Simulation summary

| Compound | Space group | System | Theory | VBM depth below vacuum (semi-local functional) [eV] | CBM depth below vacuum (semi-local functional) [eV] | experimental value |
|---|---|---|---|---|---|---|
| AlSb | F$\bar{4}$3m | (110) face, against: ZnTe | r²SCAN+rVV10 | 5.02 | 3.63 | ionisation energy = 5.22 eV (single crystal, (110) face, 2e+17 carriers per cm³, 300 K, p-type, photoemission threshold), electron affinity = 3.65 eV (single crystal, (110) face, photoelectric threshold minus gap) |